First-principles data

[HSE] orthorhombic TiBaO₃, shear strain of +3% between the [010] and [001] directions: calculated smallest direct gap = 4.053 eV; vs experiment: unstrained TiBaO3 (tetragonal, P4mm): smallest direct gap 3.05 eV (single crystal, 298 K, from k^2 extrapolation, optical absorption edge)
[PBEsol0] ordered Ga₀.₄Al₀.₆P₀.₄Sb₀.₆ (space group R3m, No. 160): calculated smallest direct gap = 1.654 eV
[HSE] Sc₄S₂TeSeH₄ (space group C2/m, No. 12): calculated smallest direct gap = 1.716 eV
[HSE] sodium magnesium chloride (Na₂MgCl₄) (space group Cmmm, No. 65): calculated smallest direct gap = 6.673 eV
[HSE] ScGa2AlN4 (space group Amm2), +0.75% uniaxial strain along [100]: calculated smallest direct gap = 3.889 eV
[rVV10] SnZnTe2 (space group R3m), at 1 GPa: calculated smallest direct gap = 0.526 eV
[DFT-LDA] ordered In₀.₅Ga₀.₅S₀.₇₅Se₀.₂₅ (space group P3m1, No. 156), under 4.5 GPa pressure: calculated smallest direct gap = 0.814 eV
[HISS] Al₃In₄NP₆ (space group R3m, No. 160): calculated smallest direct gap = 0.811 eV, hole mass (harmonic mean over directions) = 0.309 m_e
[HISS] Ca₃SeC₃ (space group P6̄m2, No. 187): calculated smallest direct gap = 3.094 eV
[HSE] Pb₆SSe₅ (space group C2/m, No. 12): calculated smallest direct gap = 0.806 eV
[r²SCAN+D3(BJ)] BAl2PAs2 (space group I-4m2): calculated smallest direct gap = 1.341 eV
[GGA-PBEsol] strontium cadmium oxide (SrCd₂O₃) (space group Immm, No. 71) (remark: doubtful: the gap is so narrow that the bands may be crossed or inverted): calculated smallest direct gap = 0.562 eV